compound  case  method  remark  gallium-71 quadrupolar coupling C_Q [MHz]
amorphous In-Ga mixed oxide with a molar In-to-Ga ratio of 1:5  Ga atom (bonded to 5 O; 3.69 Å from the defect) at interstitial H (charge -1; as H on metal; nearest metals Ga at 1.5 Å, Ga at 2.6 Å, Ga at 2.7 Å, In at 2.8 Å and Ga at 3.1 Å)  LAK on r2SCAN geometries  such values missed their lab check; a learned potential made the glass; usually not the lowest form at this charge; includes a lasting rearrangement of the glass  -23.5